harmonic transition-state theory on r²SCAN+rVV10//rev-vdW-DF2 predicts that the dissociation of adsorbed CH₂C(O)O into adsorbed CHC(O)O and H on Ir(111) (remark: the same calculation in rev-vdW-DF2 missed its lab check on barriers) has a log10 of the forward rate constant in s⁻¹ at 200 °C of 6.6, a log10 of the forward rate constant in s⁻¹ at 300 °C of 7.9, a log10 of the forward rate constant in s⁻¹ at 400 °C of 8.8 and a log10 of the reverse rate constant in s⁻¹ at 300 °C, per site at unit coverages of 8.2.

harmonic transition-state theory on RPBE//rev-vdW-DF2 predicts that the reaction Ru(acac)2(CO)2* + H* → Ru(acac)(CO)2* + Hacac* on Al-terminated RuAl(100) (Hacac: acetylacetone (enol), acac: acetylacetonate) (remark: the barrier may be too low, as DFT didn't follow the whole path; the barrier may be far too high, as the path may not begin at the reactant's lowest pose; only an estimate, as no saddle converged) has a log10 of the forward rate constant in s⁻¹ at 200 °C, per site at unit coverages of 2.6, a log10 of the forward rate constant in s⁻¹ at 300 °C, per site at unit coverages of 5.0, a log10 of the forward rate constant in s⁻¹ at 400 °C, per site at unit coverages of 6.6 and a log10 of the reverse rate constant in s⁻¹ at 300 °C, per site at unit coverages of -13.9.

harmonic transition-state theory on r²SCAN+rVV10//rev-vdW-DF2 predicts that the reaction Ni(CH3CH(CH3)NC(CH3)NC(CH3)CH3)(iPr-amd)* → Ni(iPr-amd)* + CH3CH(CH3)NC(CH3)NC(CH3)CH3* on Ni-terminated δ-Ni2Si(100) (axes b < a < c) (iPr-amd: N,N'-diisopropylacetamidinate) (remark: the same calculation in rev-vdW-DF2 missed its lab check on barriers) has a log10 of the forward rate constant in s⁻¹ at 200 °C of 11.6, a log10 of the forward rate constant in s⁻¹ at 300 °C of 11.8, a log10 of the forward rate constant in s⁻¹ at 400 °C of 12.0 and a log10 of the reverse rate constant in s⁻¹ at 300 °C, per site at unit coverages of 2.0.

harmonic transition-state theory on rev-vdW-DF2 predicts that the reaction Al(Me-amd)I* → Al(Me-amd)* + I* on Al/Ni-terminated NiAl(110) (Me-amd: N,N'-dimethylacetamidinate) (remark: this method missed its lab check on barriers; the saddle has no imaginary mode on a rigid slab) has a log10 of the forward rate constant in s⁻¹ at 200 °C of 11.8, a log10 of the forward rate constant in s⁻¹ at 300 °C of 12.1, a log10 of the forward rate constant in s⁻¹ at 400 °C of 12.3 and a log10 of the reverse rate constant in s⁻¹ at 300 °C, per site at unit coverages of 10.9.